When CoNi₁₂Ag₃ in P4/mmm is calculated with r²SCAN, the total magnetic moment per atom is 0.59 μB per atom.
When K₂Au₂TiSe₄ in C222 is calculated with B3PW91, the calculated E_g (direct) is 2.574 eV and the median optical transition energy is 5.715 eV.
When WTaSi₄C₆ in P3m1 is calculated with SevenNet-0 (machine-learned potential), the Hill shear modulus is 80.60 GPa, the VRH Young's modulus is 214.2 GPa, the elastic stiffness constant C11 is 311.2 GPa, the elastic stiffness constant C12 is 133.3 GPa, the elastic stiffness constant C13 is 153.4 GPa and the elastic stiffness constant C33 is 392.7 GPa.
When Sc2NiInO6 in R3 is calculated with r²SCAN, the average volume per atom is 11.4 Å³ per atom.
We ran GGA-PBEsol on BaGa2Te4 in Cccm (on the lattice of SrGa2Te4) (remark: doubtful: the gap is so narrow that the bands may be inverted) and found that its direction-averaged hole mass m_h (harmonic mean) is 0.278 m0.
We ran HSE on CaV₂O₆ in C2/m (-1.5% uniaxial strain along [010], other dimensions held) and found that its calculated E_g (direct) is 4.623 eV, its E(ε) − E(0) is 2.315 meV atom⁻¹ and its stress along the uniaxial loading direction (positive for tension) is -2.664 GPa.
We ran SOGGA on InGa₅P₂Sb₄ in P3m1 (-0.75% biaxial strain in the (0001) plane) and found that its E(ε) − E(0) is 1.298 meV atom⁻¹ and its half-trace of the in-plane stress tensor (compression negative) is -0.970 GPa.
We ran GGA-PBEsol on MoRu₂B₄ in Immm and found that its average volume per atom is 9.1 Å³ per atom.
When VPO₅ in P4₂/mbc (+2% uniaxial strain along [001]) is calculated with GW (G0W0@r2SCAN), the calculated bandgap is 3.87 eV.
We ran r2SCAN+D3(BJ) on AsS in F4̄3m and found that its density of states N(E) averaged over approximately E_F ± 0.2 eV is 0.601 states/eV per atom, its mean magnitude of the group velocity on the Fermi surface is 7.307 10⁵ m/s and its structural energy difference relative to the C2/c form is 774.4 meV atom⁻¹.
When Ga₆AlAsSb₆ in R3m (+2% biaxial strain in the (0001) plane) is calculated with r²SCAN, the a-axis length is 4.387 angstrom, the c is 73.01 angstrom, the theoretical density is 5.121 g/cm^3, the mean nearest-neighbour distance is 2.631 angstrom, the smallest first-neighbour distance of arsenic is 2.463 angstrom and the maximum first-shell As–neighbour separation r_max is 2.625 angstrom.
When CuAg₃Al₃ in R3m is calculated with r²SCAN, the average volume per atom is 15.8 Å³ per atom.